Computed values

With DFT (LDA), we obtain for a (100) slab of LaSb₂ [P4/nmm, #129] (13.6 Å thick layer) an average DOS within approximately ±0.2 eV of the Fermi level of 0.479 states/eV per atom.
Calculations on PtNi₃ [R3̄m, #166] with HISS yield an average DOS within approximately ±0.2 eV of the Fermi level of 0.199 states/eV per atom, a DOS spin polarization near EF of 16.61 % and a maximum spin magnetic moment on a single atom of 1.192 μB.
Calculations on the (10-10) surface of MgSc4PtCu2 [R-3m] (6.7 Å film) with r²SCAN+D3(BJ)-ATM (remark: doubtful: it includes the strain energy of another functional's geometry) yield a surface energy σ of 1.60 J/m^2.
Calculations on a (110) slab of SrMoF₆ [I4/m, #87] (8.7 Å thick layer) with DFT-PBEsol yield a surface energy σ of 0.23 J/m^2.
Calculations on the (10-10) surface of SrNiO3 [P63mc] (9.3 Å film) with LDA+U yield an ionization potential (IP) of 4.29 eV.
With DFT-HSE06, we obtain for a (010) slab of Ag₅Sn [C2/m, #12] (8.8 Å thick layer) a calculated band gap of 0.00 eV.
Calculations on Mg8C8GeN15 [R3m] (close pair) with TM (remark: doubtful: it includes the strain energy of another functional's geometry) yield a defect–defect interaction energy (negative if attractive) of -2.607 eV.
With DFT-PBEsol, we obtain for a (010) slab of ordered Mg₀.₅Cd₀.₅S [Cm, #8] (6.1 Å thick layer) a surface energy σ of 0.56 J/m^2.